{"compound": "tetragonal WPdNi₂Ge₂", "space_group": "P4mm", "system": "Pd(Ni)×, 24-atom cell", "method": "r2SCAN meta-GGA", "mean outward shift of the defect site's first shell of neighbours [Å]": 0.048, "largest shift of a host atom [Å]": 0.111}
{"compound": "tetragonal MnAu₉Ag₂", "space_group": "P4/mmm", "system": "Mn(Au)× (site 3 of 4), 24-atom cell", "method": "GGA-PBEsol", "remark": "not the ground state", "mean outward shift of the defect site's first shell of neighbours [Å]": -0.025, "largest shift of a host atom [Å]": 0.044}
{"compound": "cubic Mg₃Gd", "space_group": "Fm3̄m", "system": "Mg(Gd)×, 32-atom cell", "method": "GGA-PBEsol", "remark": "not the ground state", "mean outward shift of the defect site's first shell of neighbours [Å]": -0.124, "largest shift of a host atom [Å]": 0.124}
{"compound": "orthorhombic NaTaO₃ (sodium metatantalate)", "space_group": "Cmcm", "system": "V(O)× (site 3 of 3), 40-atom cell", "method": "r2SCAN meta-GGA", "mean outward shift of the defect site's first shell of neighbours [Å]": 0.097, "largest shift of a host atom [Å]": 0.270}